DFT results

Task: estimate the GGA-PBEsol result for SrCu (R-3m, No. 166) (-2% uniaxial strain parallel to [0001]).
Answer: density of states N(E) averaged over approximately EF ± 0.2 eV 0.563 states/eV per atom, average Fermi velocity 4.723 10⁵ m/s, E_strained − E_unstrained 1.297 meV atom⁻¹ and uniaxial stress (tension positive) -0.649 GPa

Q: What does GGA-PBEsol give for ScTi2PtN (I4/mcm, No. 140) (remark: doubtful: the average over energy may be far from the value at the Fermi level itself, and can even change the other way)?
A: The density of states N(E) averaged over approximately EF ± 0.2 eV is 0.453 states/eV per atom.

Q: What does TM give for Ni3In2Ge (P6/mmm) (-2.4% biaxial strain in the (11-20) plane)?
A: The density of states N(E) averaged over approximately EF ± 0.2 eV is 0.537 states/eV per atom.

Task: estimate the AM05 result for Ti3CuAl2 (P3m1, No. 156).
Answer: density of states N(E) averaged over approximately EF ± 0.2 eV 0.979 states/eV per atom